Computed values

r2SCAN predicts that Ga$_{3}$Pd$_{8}$La$_{3}$ (space group No. 12) has an unscreened Drude plasma energy of 3.15 eV, a smallest principal value of unscreened ħω_p of 2.66 eV, a lowest plasmon frequency of 10.83 eV, a plasmonic figure of merit −ε′/ε″ at 633 nm of 0.23, a solar absorptance of an opaque sample of 40 % and a visible transmittance T$_{vis}$ at a film thickness of 10 nm of 30 %.
r2SCAN gives Pd$_{2}$MnO$_{6}$ (space group No. 58) a conduction-band density-of-states effective mass of 0.76 mₑ, a N$_{c}$ at 300 K of 1.7e+19 cm⁻³, a ΔE to next CB (same spin) of 0.13 eV, a m$_{h}$* of 7.5 mₑ, a m$_{h}$* (DOS) of 12 mₑ and an effective density of states for holes at T = 300 K of 1e+21 cm⁻³.
r2SCAN gives InCu$_{2}$Mg$_{2}$ (space group No. 127) a real part of the dielectric function at 633 nm of -31 and an ε$_{2}$ at 633 nm of 18.
r2SCAN predicts that PtCr$_{3}$N (space group No. 115) has a closest Cr–N contact distance of 1.97 Å and a closest Cr–Pt contact distance of 2.73 Å.
r2SCAN predicts that TiS (space group P-6m2) has a volume-normalized absorption cross section of a small nanosphere in water (400–700 nm) of 15 μm²/μm³ and a volume-normalized absorption cross section of a small nanosphere in water (700–1350 nm) of 3.9 μm²/μm³.
r2SCAN gives V$_{2}$Cs$_{4}$O$_{7}$ (space group No. 12) an average Bader volume of Cs of 34.5 Å^3, an average Bader volume of V of 7.7 Å^3 and an average Bader volume of O of 18.6 Å^3.
r2SCAN gives NbYN$_{2}$ (space group No. 194) a bulk modulus B of 247 GPa.
r2SCAN gives ZnTi$_{8}$Sb$_{2}$ (space group No. 12) a highest spin moment in any atom-centred sphere of 0.94 Bohr magnetons.